Calculated properties

| Crystal | Space group | Case | Method | Result |
|---|---|---|---|---|
| CaIr2Si2 | I4/mmm, #139 | - | DFT-r2SCAN | heat of formation -1.03 eV/atom |
| half-Heusler ThNiSn | - | temperature: 300 | Boltzmann equation in PET-MAD (on a structure that the potential relaxed and DFT didn't) | isotropic average of the lattice thermal conductivity κl at 300 K from MLP-based BTE calculations 7.50 W/m·K; lattice thermal conductivity along the most conductive direction at 300 K from the Boltzmann transport equation with a machine-learned potential 7.50 W/m·K; lowest directional lattice thermal conductivity at 300 K from the Boltzmann transport equation with a machine-learning interatomic potential 7.50 W/m·K; lattice thermal conductivity anisotropy ratio κ_max/κ_min at 300 K (BTE, machine-learned potential) 1.00; average lattice thermal conductivity without isotope scattering at 300 K from the Boltzmann transport equation with a machine-learned interatomic potential 7.70 W/m·K; mean relative phonon linewidth at 300 K (BTE, machine-learning potential) 1.1 % |
| LaBi2O4I | P4/mmm, #123 | - | r2SCAN+D4 | ε(0) 31.7 |
| Pb2(CO3)I2 | P21/c, #14 | - | GLLB-SC | calculated GLLB-SC band gap 3.73 eV |
| lead(II) molybdate | I41/amd, #141 | - | DFT-r2SCAN | electron band mass 1.02 m_e |
| Th2CuCH2 | Immm | - | DFT-r2SCAN | volume per atom 15.7 Å^3/atom |
| ThSiO4 | I41/amd | - | DFT-HSE06 | calculated energy band gap 6.92 eV |
| KNaRhH5 | Ama2, #40 | - | DFT-r2SCAN | ρ 2.53 g cm⁻³; energy relative to the most stable decomposition products 16 meV/atom; cohesive energy of the solid 2.75 eV/atom |
| Ba2LuNbO6 | Fm-3m, #225 | - | DFT-HSE06 | calculated smallest direct band-gap energy Eg,dir 4.59 eV; ρ 7.22 g cm⁻³; energy relative to the most stable decomposition products -73 meV/atom |
| LiNiN | P-6m2, #187 | - | r2SCAN+rVV10 | ρ 3.55 g cm⁻³; cohesive energy of the solid 3.85 eV/atom |
| BiIrTe | R3, #146 | - | DFT-r2SCAN | electron band mass 0.80 m_e |
| LaAlSn | P3m1, #156 | - | DFT-r2SCAN | volume per atom 27.2 Å^3/atom |
| PtCd3 | P4/mmm, #123 | - | DFT-r2SCAN | heat of formation -0.23 eV/atom |
| Li3MgPd2Ge2 | I-42d, #122 | - | r2SCAN, from the optical spectrum | conduction-electron plasma energy 6.48 eV |
| Li2PtP2 | P21/c, #14 | - | DFT-r2SCAN | volume per atom 15.0 Å^3/atom |
| barium lithium hydride | Pm-3m, #221 | - | the Bethe-Salpeter equation (on r2SCAN's bands) | BSE binding energy of the lowest singlet exciton 0.188 eV; energy of the first bright exciton relative to the lowest singlet exciton 0.000 meV; total oscillator strength of the lowest bright exciton 1.17 per nm³; oscillator strength of the first bright exciton along its strongest polarization direction 1.2 per nm³; energy of the lowest singlet exciton relative to the lowest triplet 25.2 meV |